According to r2SCAN, dissolved Li in RhAl in Pm-3m (rich limits set by the pure elements or spontaneous vacancies, ignoring other compounds) (remark: this method missed its lab check; this route is in doubt) has an equilibrium Ea for Rh-vacancy-assisted diffusion from the ground-state site, Rh-rich of 8.45 eV and an equilibrium activation energy Q for diffusion via Rh vacancies in the Al-rich limit, measured from its lowest-energy site of 3.51 eV.